## (010) ferroelectric NaNO2 surface, 5.4-Å-thick slab
HSE06@PBE results
electron affinity: 3.2 eV

## Ti (P6/mmm)
DFT (LDA) results
density of states within about 0.4 eV of the Fermi level: 1.096 states/eV per atom

## Sn2Pt2S7Se (Cm), ultrathin sheet, number of layers: 1
r2SCAN+D3(BJ) results
remark: doubtful
ionization potential: 6.6 eV

## (11-20) L11 PtPd surface (R-3m), 5.6-Å-thick slab
DFT-r2SCAN results
work function: 5.3 eV

## HfAsI (P3m1), neutral I vacancy, under -1% of biaxial strain in the (0001) plane (on the ordered crystal's own axes), 27-atom cell
DFT-HSE06 results
theoretical widest gap near the Fermi level: 0.712 eV
theoretical gap between filled and empty levels: 0.421 eV
largest spin moment on one atom: 0.108 μB

## Ga3Al3As5Sb (P1), neutral H at an interstitial site (H_{i}), 24-atom simulation cell
DFT-r2SCAN results
largest shift of a host atom: 0.412 Å

## BiSb (P2/m), (001) surface, 19.2 Å film
DFT-PBEsol results
surface energy: 0.3 J/m²

## KNaTe (Pnma), (001) surface, 14.1 Å film
HSE06@PBE results
electron affinity: 1.6 eV

## MgSn2Br6 (P-31m)
DFT-PBEsol results
formation energy: -1.1 eV per atom

## HfPtS2Se2 (Imm2)
DFT-PBE results
lattice constant a: 7.405 Å
lattice constant b: 7.537 Å
lattice constant c: 9.939 Å

## Pb2SSe (P3m1), (11-20) surface, 4.2 Å film
DFT (LDA) results
remark: doubtful: it includes the strain energy of another functional's geometry
surface energy: 0.4 J/m²

## LiMgPdSn-type MnFeCoSi, neutral Mn vacancy defect (v_{Mn}), 32-site supercell, all Δμ = 0 relative to the elemental phases
DFT-PBEsol results
remark: doubtful: it includes the strain energy of another functional's geometry
formation energy: 0.5 eV

## (11-20) AuPdSn2 surface (P-3m1), 6.3-Å-thick slab
r2SCAN+SOC results
remark: doubtful: it includes the strain energy of another functional's geometry
surface energy: 0.9 J/m²

## wurtzite ZnS (P63mc), (10-10) surface, 13.1 Å film
PBE+D3 results
ionization potential: 5.9 eV
expt.: ZnS (phase not stated): ionisation energy = 7.5 eV

## Ge2TeSSe2, ultrathin sheet
DFT-r2SCAN results
work function: 5.4 eV

## (001) fcc Cu surface, 10.7-Å-thick slab
DFT-PBE results
work function: 4.7 eV
expt.: work function = 4.59 eV (fcc, single crystal, (001) face)

## Hg2TeSe (P-4m2)
DFT-PBE results
energy of mixing from HgTe and HgSe in the F-43m structure: 10.40 meV/atom

## ordered IrIn1.25Ga0.75 (P-43m), Sn incorporated on the Ga sublattice (Sn_{Ga}), 1 out of 6
TPSS results
density of states within about 0.4 eV of the Fermi level: 0.460 states/eV per atom

## wurtzite InSb (P63mc), (10-10) surface, 8.0 Å film
DFT-PBEsol results
electron affinity: 3.9 eV
expt.: InSb (F-43m): electron affinity = 4.59 eV (300 K)

## B2 NiAl (Pm-3m), (110) surface, 10.2 Å film
SevenNet-l3i5 (machine-learned potential) results
surface energy: 1.5 J/m²

## SnCaZn2Hf4O12 (Immm)
SevenNet-l3i5 (machine-learned potential) results
bulk modulus: 175 GPa

## (110) Rb2SiF6 surface (Fm-3m), 6.1-Å-thick slab
DFT-r2SCAN results
electron affinity: 0.8 eV

## (0001) beta-Sn3N4 surface, 6.9-Å-thick slab
vdW-DF results
remark: doubtful: it includes the strain energy of another functional's geometry
surface energy: 1.4 J/m²

## Ba4HfO6 (R-3c)
DFT-PBEsol results
formation energy: -3.0 eV per atom

## BiSbSeTe2 (P1), Sn incorporated on the Bi sublattice (Sn_{Bi}) (next to 4 Se and 2 Te), 1 out of 6
r2SCAN+rVV10 results
substitution energy: 0.2 eV

## (110) cubic K2SiF6 surface, 11.7-Å-thick slab
HSE06@PBE results
ionization potential: 10.1 eV

## WMoS2Te2 (P3m1), neutral W antisite on the Mo site (W_{Mo}), 24-site supercell, all Δμ = 0 relative to the elemental phases
r2SCAN+rVV10 results
remark: doubtful: it includes the strain energy of another functional's geometry
formation energy: 0.5 eV

## Cd2Al3InO8 (R-3m)
revTPSS results
remark: doubtful: it includes the strain energy of another functional's geometry
energy of mixing from CdIn2O4 and CdAl2O4 in the Fd-3m structure: 16.55 meV/atom

## Hf7ZrC8 (P4/mmm), neutral C vacancy (site 2 of 4), 32-atom cell, from the pure elements
DFT-PBE results
formation energy: 1.4 eV

## Zr2Ti2Si3Ge (P1), neutral O interstitial, 32-atom cell, from the pure elements
SevenNet-0 (machine-learned potential) results
formation energy: -2.0 eV

## (11-20) Al2CTe surface (R3m), 3.6-Å-thick slab
DFT-PBEsol results
electron affinity: 3.6 eV

## (100) LuNi2Ge2 surface (I4/mmm), 8.1-Å-thick slab
DFT-r2SCAN results
work function: 4.4 eV